Computed values

H-H bond scission in adsorbed H2 to give 2 H* on Mo(321) precovered by 7.2 C nm⁻² (slab cell with a surface area of 1.11 nm²) was studied in harmonic transition-state theory on RPBE//rev-vdW-DF2 (remark: the surface itself rearranges), where its log10 of the forward rate constant in s⁻¹ (200 °C) equals 12.8, its log10 of the forward rate constant in s⁻¹ (300 °C) equals 12.8, its log10 of the forward rate constant in s⁻¹ (400 °C) equals 12.8, its log10 of the backward rate constant in s⁻¹ (300 °C, per site at unit coverages) equals 6.6 and its log10 of the reaction probability per collision from the gas (300 °C, if the layer doesn't block it) equals -0.4.
Within harmonic transition-state theory on RPBE//rev-vdW-DF2, *CH3CH(CH3)C(CH3)CH3 → *CH3C(CH3)C(CH3)CH3 + *H over Ru(10-15) is found to have a log10 of the forward rate constant in s⁻¹ (200 °C) of 13.0, a log10 of the forward rate constant in s⁻¹ (300 °C) of 13.1, a log10 of the forward rate constant in s⁻¹ (400 °C) of 13.1 and a log10 of the backward rate constant in s⁻¹ (300 °C, per site at unit coverages) of 6.4.
the reaction RhO(Cp)* → Rh(Cp)* + O* on Rh(111) was studied in harmonic transition-state theory on optB88-vdW//rev-vdW-DF2 (remark: the same calculation in rev-vdW-DF2 missed its lab check on barriers), where its log10 of the forward rate constant in s⁻¹ (200 °C) equals 11.5, its log10 of the forward rate constant in s⁻¹ (300 °C) equals 11.8, its log10 of the forward rate constant in s⁻¹ (400 °C) equals 12.0 and its log10 of the backward rate constant in s⁻¹ (300 °C, per site at unit coverages) equals 9.1.
*CO2 → *CO + *O over Ir(111) was studied in harmonic transition-state theory on r2SCAN+rVV10//rev-vdW-DF2 (remark: the same calculation in rev-vdW-DF2 missed its lab check on barriers), where its log10 of the forward rate constant in s⁻¹ (200 °C) equals 6.6, its log10 of the forward rate constant in s⁻¹ (300 °C) equals 7.3, its log10 of the forward rate constant in s⁻¹ (400 °C) equals 7.8, its log10 of the backward rate constant in s⁻¹ (300 °C, per site at unit coverages) equals 0.3 and its log10 of the reaction probability per collision from the gas (300 °C) equals -4.4.
Within harmonic transition-state theory on rev-vdW-DF2, the reaction HfCl2* → HfCl* + Cl* on Hf/N-terminated HfN(100) (remark: this method missed its lab check on barriers) is found to have a log10 of the forward rate constant in s⁻¹ (200 °C) of -0.8, a log10 of the forward rate constant in s⁻¹ (300 °C) of 1.6 and a log10 of the forward rate constant in s⁻¹ (400 °C) of 3.2.